First-principles data

At the r2SCAN+rVV10 level, polar o-ZrO2 with 6.25% of the cations replaced by Lu and 1.56% of the O sites left vacant as compensation (stress-free, Zr30Lu2O63 SQS supercell, one configuration) (remark: not checked against measurements) shows a lattice parameter a of 5.274 Å, a b lattice parameter of 5.071 Å and a unit-cell dimension along the c axis of 5.106 Å.